Simulation summary

RuO4 adsorbed on bare TiN(111), ending in Ti, coverage 1.08 per nm², reacted: split into Ru (on Ti) and 4 × O (on Ti), 4 Ru-O bonds opened
functional: r2SCAN+rVV10
remark: this method missed its lab check; the slab's magnetism is unchecked; the slab's magnetism is probably much exaggerated; other products may be lower
reactive adsorption energy from the gas (negative if exothermic): -19.87 eV

rearranged amorphous SiO2 surface with free OH at an adsorbed HF coverage of 1.4 nm⁻², 1.45 nm² surface cell
functional: HSE06//r2SCAN+rVV10
remark: a rebuilt layer, which a real surface needn't reach; one patch of a glass that a learned potential made
highest occupied level of the slab's upper half (relative to vacuum): -9.31 eV
lowest unoccupied level of the slab's upper half (relative to vacuum): -1.78 eV

initially bare W(110), then modified (added O: 7.1 per nm²), recoil ejection of W from the surface, kick along the outward normal to the W atom, which has 10 W-W and 2 W-O bonds to the surface and lies 1.15 Å below the highest atom, 0.85 nm² cell at 0 K, one trajectory after a recoil of 14.09 eV
functional: r2SCAN molecular dynamics
kinetic energy of the W along the normal (at 14.88 fs): 12.01 eV
kinetic energy of the W along the normal (at 28.01 fs): 10.12 eV
kinetic energy of the W along the normal (at 45.08 fs): 8.65 eV
kinetic energy of the W along the normal (at 63.06 fs): 6.93 eV
kinetic energy of the W along the normal (at 81.06 fs): 5.28 eV
kinetic energy of the W along the normal (at 105.05 fs): 3.01 eV

amorphous In-Ga oxide (In:Ga = 3:1), In atom (bonded to 6 O; 3.02 Å from the defect) at interstitial H (charge -1; as H on metal; nearest metals Ga at 1.6 Å, Ga at 2.9 Å, In at 2.9 Å, In at 3.0 Å and Ga at 3.2 Å)
functional: r2SCAN
remark: such values missed their lab check, which had only other elements; a learned potential made the glass; usually not the lowest form at this charge
quadrupole coupling C_Q of ¹¹⁵In: 347 MHz
field-gradient asymmetry η: 0.66

Zn2SnO4 (P4122) with substitutional Ti_Zn on 3.12% of Zn sites, 7.7×10²⁰ /cm³, charge-neutral periodic doping, site bonded to 6 oxygen atoms, cell fixed to the undoped r2SCAN lattice, no spin-orbit interaction
functional: TASK on r2SCAN geometries
remark: not checked against measurements
mean energy of the second-lowest minority-spin Ti d level in the conduction band (above the valence band edge): 5.84 eV
bottom of the second-lowest minority-spin Ti d level in the conduction band (above the valence band edge): 5.68 eV
top of the second-lowest minority-spin Ti d level in the conduction band (above the valence band edge): 6.18 eV
filling of the second-lowest minority-spin Ti d level in the conduction band: 0.0 %
share on Ti of the second-lowest minority-spin Ti d level in the conduction band: 43 %

Hf in P63/mmc, Cl trapped at a vacancy, vacancies in equilibrium, under 1 bar of Cl2, if no compound forms
functional: PBEsol on rescaled r2SCAN geometries
remark: not checked against measurements
log10 of the solubility in Cl atoms per host atom (100 °C): -11.7
log10 of the solubility in Cl atoms per host atom (400 °C): -8.1
log10 of the solubility in Cl atoms per host atom (800 °C): -6.4

amorphous In-Ga-Zn oxide (In:Ga:Zn = 1:4:1), In atom (bonded to 5 O; to 6 O without the defect; 3.58 Å from the defect) at interstitial H (charge +1; as a hydroxyl; nearest metals Ga at 2.4 Å, Ga at 2.4 Å, Ga at 2.7 Å, In at 3.1 Å and Ga at 3.1 Å)
functional: LAK on r2SCAN geometries
remark: such values missed their lab check, which had only other elements; a learned potential made the glass
quadrupole coupling C_Q of ¹¹⁵In: 183 MHz

the reaction Rh(cod)(Cp)* → Rh(cod)* + (Cp)* on Rh(111) precovered with 5.7 NH per nm², 1.57 nm² cell, cod: 1,5-cyclooctadiene
functional: harmonic transition-state theory on RPBE//rev-vdW-DF2
remark: the barrier may be too high, as the path starts above the reactants' lowest state; a lower path may have been missed; may be too fast, as any rise to the separated fragments isn't counted; the reactant is unbound in this method, so this means little
log10 of the forward rate constant in s⁻¹ (200 °C): -19.2
log10 of the forward rate constant in s⁻¹ (300 °C): -13.6
log10 of the forward rate constant in s⁻¹ (400 °C): -9.6

amorphous mixed oxide of indium, gallium and zinc in the atomic proportions 2:1:2, In atom (bonded to 5 O and 1 H; to 5 O without the defect; 1.96 Å from the defect) at an O vacancy with one H 3.5 Å away (charge -1; as H on metal; the missing O was bonded to 2 In and 1 Zn; the metals nearest to the vacant site are In at 1.6 Å, Zn at 1.7 Å, Zn at 1.8 Å, In at 3.6 Å and Zn at 4.0 Å)
functional: HSE06 on r2SCAN geometries
remark: such values missed their lab check, which had only other elements; a learned potential made the glass; metals trap two of the electrons, and in HSE06 such forms are almost never as stable as charge +1
quadrupole coupling C_Q of ¹¹⁵In: -125 MHz

wurtzite AlN in P63mc, Ca on Al's site next to interstitial H, net spin 1 μB at charge -1 and 0 μB at charge -2
functional: HISS
remark: one charge is never the lowest (negative U); the pair isn't bound at some charges; such values missed their lab check
vertical emission energy if radiative (electron capture at charge -1): 1.87 eV
vertical photoionization energy (electron release from charge -2): 4.70 eV
vertical emission energy if radiative (hole capture at charge -2): 1.92 eV
vertical photoionization energy (hole release from charge -1): 4.75 eV

the gas-phase ligand exchange NbI5 + SiH(CH3)3 → NbHI4 + SiI(CH3)3
functional: PBE0-D3(BJ)//ωB97X-D3(BJ)
remark: not checked against measurements
reaction enthalpy at 298 K: -17.8 kJ/mol

cubic Y2O3, Hf-O pair (Hf_Y–O_i), charge 0, spin 1/2, on the Y site with 6 O at a mean 2.28 Å, about C1 symmetry, nucleus: O with 1 Hf at 2.14 Å and 3 Y at 2.22 to 2.34 Å, 2.51 Å from the atom with the most spin
functional: HSE06
remark: this charge is never the stable one
principal ¹⁷O hyperfine value (smallest in size): -0.12 MHz
principal ¹⁷O hyperfine value (middle in size): -0.36 MHz
principal ¹⁷O hyperfine value (largest in size): -10.3 MHz
core-polarization part of the isotropic ¹⁷O hyperfine coupling: 2.49 MHz

amorphous Ga-Zn oxide (Ga:Zn = 1:2), Ga atom (with a share of the trapped electrons; neighbours O at 1.90, 1.94 and 1.97 Å; nearest metal Zn at 2.40 Å; 1.92 Å from the defect) at an O vacancy holding one H (charge -1; as H on metal; the missing O was bonded to 2 Ga and 1 Zn; nearest metals Zn at 1.8 Å, Ga at 1.9 Å, Ga at 2.1 Å, Zn at 2.7 Å and Ga at 3.4 Å)
functional: LAK on r2SCAN geometries
remark: such values missed their lab check; a learned potential made the glass; metals trap two of the electrons, and in HSE06 such forms are almost never as stable as charge +1
quadrupole coupling C_Q of ⁷¹Ga: -28.8 MHz
field-gradient asymmetry η: 0.25

initially clean diamond(100)-(2×1) with symmetric dimers after adsorption of 7.9 O atoms per nm², removal of one surface atom as CO2(g), 1.01 nm² surface cell
functional: RPBE//r2SCAN+rVV10
remark: not checked against measurements; a rebuilt layer, which a real surface needn't reach; an upper bound; r2SCAN+rVV10's magnetism here may be an artefact
removal energy (at the easiest site found, with any ligands taken from the surface): 0.69 eV

amorphous In-Zn oxide (In:Zn = 1:5), In atom (bonded to 5 O; 2.94 Å from the defect) at an O vacancy (charge +2; the missing O was bonded to 2 In and 2 Zn; nearest metals Zn at 2.3 Å, Zn at 2.4 Å, In at 2.4 Å, In at 2.7 Å and Zn at 2.9 Å)
functional: r2SCAN
remark: such values missed their lab check, which had only other elements; a learned potential made the glass
quadrupole coupling C_Q of ¹¹⁵In: 292 MHz
field-gradient asymmetry η: 0.84

rutile GeO2, Co substituting for Ge (CoGe), spin magnetic moments of 2 and 3 μB in charge states -1 and -2, respectively, metastable in charge state -1
functional: HSE06
remark: a lower electronic state was found; such energies were too low in their lab check
vertical photoionization energy (electron release from charge -2): 2.12 eV
vertical emission energy if radiative (hole capture at charge -2): 1.65 eV

zinc-blende CdTe in No. 216, Na-vacancy pair (NaCd–VCd), ground-state configuration in each charge state
functional: HSE06
remark: the pair may not be bound; not checked against measurements
slope of the formation energy with tensile biaxial strain in the (001) plane (charge -3, Fermi level at the valence band top, minimum over orientations): 29 meV/%
slope of the formation energy with tensile biaxial strain in the (001) plane (charge -3, Fermi level at the valence band top, maximum over orientations): 36 meV/%
slope of the formation energy with tensile strain under uniaxial stress along [110] (charge -3, Fermi level at the valence band top, minimum over orientations): 12 meV/%
slope of the formation energy with tensile strain under uniaxial stress along [110] (charge -3, Fermi level at the valence band top, maximum over orientations): 19 meV/%

silicon-rich hydrogenated amorphous silicon nitride (SiN:H) with 13% H (modelled as Si52N56H16), reaction Si-Si + HCl → Si-Cl + H-Si of one molecule with one Si-Si bond, lowest found in a search over such bonds
functional: rev-vdW-DF2 on r2SCAN+rVV10 geometries
remark: barely checked against measurements; the glass is a bond-switching model; probably about 0.2 eV too low, to judge by coupled cluster on molecules; the molecule may have easier ways to react; the attacked bond doesn't fully break; a higher saddle may lie on the way
transition-state energy (relative to the free gas and the empty glass): 0.81 eV

amorphous In-Ga-Zn oxide (In:Ga:Zn = 1:3:6), O atom (bonded to 1 In, 1 Ga and 2 Zn; 3.14 Å from the defect) at an O vacancy (charge 0; the missing O was bonded to 3 In and 1 Zn; nearest metals In at 2.0 Å, Zn at 2.4 Å, In at 2.5 Å, In at 2.5 Å and In at 3.0 Å)
functional: r2SCAN
remark: such values missed their lab check; a learned potential made the glass; it may ionize in a larger cell
quadrupole coupling C_Q of ¹⁷O: 2.05 MHz
field-gradient asymmetry η: 0.07

Mo on Si's site near the interface of amorphous SiO2 on monolayer MoS2, 6.9 Å into the amorphous SiO2 from interface 2, at a site bonded to 4 O
functional: HSE06+D3(BJ)
remark: one site in one model; one charge is only metastable; includes a wider rearrangement of the stack; this method missed its lab check
transition level above valence band of monolayer MoS2 (0/-1): 3.51 eV
transition level below conduction band of monolayer MoS2 (0/-1): -1.39 eV
transition level above valence band of amorphous SiO2 (0/-1): 6.25 eV
transition level below conduction band of amorphous SiO2 (0/-1): 1.22 eV

bare Ru(0001), P atom (bonded to 3 Cl, and to Ru of the surface) of intact adsorbed PCl3, coverage 0.99 per nm²
functional: RPBE ΔSCF on r2SCAN+rVV10 geometries
remark: its lab check passed, but had no case like this; at best metastable, as a reacted form is lower
core-level P 2p3/2 binding energy (from the Fermi level, calibrated to one measured line): 131.24 eV

wurtzite GaN, B-S pair (BGa–SN), charge state +1, Cs symmetry
functional: r2SCAN
mean distance from B to 3 N neighbours (for the defect's B): 1.593 Å
net spin moment: 0 μB

Si(CH3)F2–OSiH3 molecule in water, starting species, no attack yet on the dash-marked bond
functional: B3LYP-D4/C-PCM
Si-O distance (bond to the leaving group): 1.605 Å

(101) surface of the Pbcn polymorph of Hf0.5Zr0.5O2, with H2O at Δμ = -1.5 eV (relative to the free molecule, 0 K), most stable termination located
functional: r2SCAN+rVV10
remark: not checked against measurements
water coverage: 4.9 H2O per nm²